{"compound": "rhombohedral MnPbNa2Cl6", "space_group": "R3", "system": "neutral Cl_i center, supercell size: 30 atoms, reference: pure elements", "method": "GGA-PBEsol", "energy of formation [eV]": -0.02}
{"compound": "rhombohedral In3Pd4", "space_group": "R-3", "system": "Ag_In center, site fraction 1/12", "method": "r²SCAN", "cell length c [Å]": 5.607, "average bond length at the dopant site (14 nearest neighbors) [Å]": 3.000, "atomic volume change ΔΩ/Ω0 [%]": -0.930}
{"compound": "HgZn4S5", "space_group": "I-4", "system": "neutral Zn interstitial, 40-atom cell, from the pure elements", "method": "r²SCAN", "energy of formation [eV]": 2.42}
{"compound": "Ag3AsO4", "space_group": "P-43n", "method": "vdW-DF3-opt1", "mean density of states in a window of roughly ±0.4 eV centred on EF [states/eV per atom]": 0.309}
{"compound": "Ag3Al", "space_group": "R-3m", "system": "(11-20) surface, 7.2 Å film", "method": "EAM (force field)", "surface energy per unit area [J/m^2]": 1.10}
{"compound": "V2PdCu", "space_group": "P4/mmm", "system": "neutral V vacancy, 32-atom cell", "method": "r²SCAN", "mean density of states in a window of roughly ±0.4 eV centred on EF [states/eV per atom]": 0.949}
{"compound": "monoclinic Al2B4PAs5", "space_group": "Cm", "system": "neutral V_As center (site 4 of 5), cell size N_atoms = 36", "method": "r²SCAN", "remark": "doubtful: the result may have an error that comes from the set-up or the analysis", "average displacement of first-nearest-neighbor atoms away from the defect site [Å]": 0.259}
{"compound": "orthorhombic ZnCdSeTe", "space_group": "I2_12_12_1", "system": "Bi_Se center (site 2 of 2), site fraction 1/8", "method": "r2SCAN+D4", "remark": "doubtful", "energy of substitution [eV]": 2.43}
{"compound": "rhombohedral Ga6InP7", "space_group": "R3", "system": "neutral V_P center (site 3 of 3), cell size N_atoms = 28", "method": "HSE06", "calculated largest gap near EF [eV]": 1.427, "calculated gap between the highest occupied and lowest unoccupied levels [eV]": 0.000, "cell spin magnetic moment [μB]": 0.999, "highest spin moment of any atom [μB]": 0.097}
{"compound": "CsCl-type AlRu", "system": "Au_Al center, site fraction 1/16", "method": "HSE06", "mean density of states in a window of roughly ±0.4 eV centred on EF [states/eV per atom]": 0.576}
{"compound": "monoclinic Cd4Rh3Pd5Ba4", "space_group": "Cm", "method": "HSE06", "remark": "doubtful: it includes the strain energy of another functional's geometry", "formation energy per atom [eV/atom]": -0.46}
{"compound": "orthorhombic InCs2Br2Cl3", "space_group": "Fmm2", "method": "GGA-PBEsol", "mean clamped-ion dielectric constant": 2.837, "long-wavelength index of refraction (isotropic average)": 1.684}
{"compound": "monoclinic GaAgSe2", "space_group": "C2/m", "method": "r²SCAN", "calculated band gap Eg [eV]": 0.00, "experiment": "GaAgSe2 (chalcopyrite, I-42d): band gap 1.8 eV (298 K, direct)"}
{"compound": "triclinic Sn3CdPb2S6", "space_group": "P-1", "system": "neutral Sn_i center, supercell size: 36 atoms, reference: pure elements", "method": "r²SCAN", "remark": "doubtful: it includes the strain energy of another functional's geometry", "energy of formation [eV]": 3.26}
{"compound": "Nb2Pd9Sb", "space_group": "P4/mmm", "system": "neutral Pd-on-Nb antisite, 24-atom cell", "method": "r²SCAN", "mean density of states in a window of roughly ±0.4 eV centred on EF [states/eV per atom]": 0.493}
{"compound": "orthorhombic Ni3CoPt4Mn", "space_group": "Imm2", "method": "GGA-PBEsol", "formation energy per atom [eV/atom]": -0.10}